Li<sub>2</sub>Au<sub>2</sub>GaGe (#187) / r²SCAN / states at the Fermi level: 0.24 per eV per atom
AgIn<sub>5</sub>Ga (#15) / r²SCAN / states at the Fermi level: 0.41 per eV per atom
Pd<sub>7</sub>Ag (#225) / r²SCAN / states at the Fermi level: 1.14 per eV per atom
HfZrCuGe<sub>4</sub> (#63) / r²SCAN / states at the Fermi level: 0.26 per eV per atom
Ca<sub>3</sub>Mg<sub>2</sub>In<sub>9</sub> (#71) / r²SCAN / states at the Fermi level: 0.40 per eV per atom
BiIn<sub>2</sub>Te<sub>3</sub> (#71) / r2SCAN+rVV10 / states at the Fermi level: 0.46 per eV per atom
PdAu<sub>7</sub> (#225) / r²SCAN / states at the Fermi level: 0.28 per eV per atom
Ca<sub>2</sub>Au<sub>5</sub>Ga<sub>4</sub> (#69) / r²SCAN / states at the Fermi level: 0.34 per eV per atom
La8CoAl2 (C2/m) / r²SCAN / states at the Fermi level: 0.92 per eV per atom
Pd<sub>2</sub>PtBi (#123) / r²SCAN / states at the Fermi level: 0.87 per eV per atom
Ca2Pt2Ga3Sn (Cm) / r²SCAN / states at the Fermi level: 0.33 per eV per atom
LaNi<sub>4</sub>Zn<sub>2</sub> (#139) / r²SCAN / states at the Fermi level: 0.62 per eV per atom
Pd<sub>5</sub>PtBi<sub>2</sub> (#55) / r²SCAN / states at the Fermi level: 0.93 per eV per atom
half-Heusler LiInGe (F-43m) / r²SCAN / states at the Fermi level: 0.001 per eV per atom
Dy5Sb3 (P63/mcm) / r2SCAN+rVV10 / states at the Fermi level: 0.68 per eV per atom
La<sub>3</sub>Pd<sub>5</sub>Si (#74) / r²SCAN / states at the Fermi level: 0.47 per eV per atom
ScPdAl<sub>3</sub> (#62) / r²SCAN / states at the Fermi level: 0.44 per eV per atom
Mn<sub>2</sub>Pd<sub>2</sub>Pt (#71) / r²SCAN / states at the Fermi level: 0.41 per eV per atom
YRh<sub>3</sub>Sn<sub>2</sub> (#183) / r²SCAN / states at the Fermi level: 0.24 per eV per atom
Mn<sub>4</sub>GeAs<sub>3</sub> (#25) / r²SCAN / states at the Fermi level: 0.40 per eV per atom
Y<sub>5</sub>In<sub>2</sub>Te<sub>2</sub> (#64) / r2SCAN+rVV10 / states at the Fermi level: 0.41 per eV per atom
FeRh<sub>5</sub>Zn<sub>2</sub> (#139) / r²SCAN / states at the Fermi level: 0.59 per eV per atom
CaYZnAl (P4mm) / r²SCAN / states at the Fermi level: 0.46 per eV per atom
CaScAl<sub>2</sub> (#123) / r²SCAN / states at the Fermi level: 0.48 per eV per atom